| Compound | Space group | Functional | Magnitude of the valence-band spin splitting [meV] | Conduction band spin-splitting energy [meV] |
|---|---|---|---|---|
| tetragonal Cu$_{3}$PS$_{4}$ (copper(I) tetrathiophosphate) | I$\bar{4}$2m, no. 121 | r2SCAN + spin-orbit coupling | 0.00 | 0.00 |